With r2SCAN+rVV10, we obtain for Bi2Sb2TeSe5 in P-1 a theoretical band gap of the free-standing monolayer of 1.07 eV. Calculations on Sb2Se2S in R-3m with r2SCAN+rVV10 yield a theoretical band gap of the free-standing monolayer of 0.79 eV. With r2SCAN+rVV10, we obtain for CrZrSe3F in P2_1/m a theoretical band gap of the free-standing monolayer of 1.03 eV.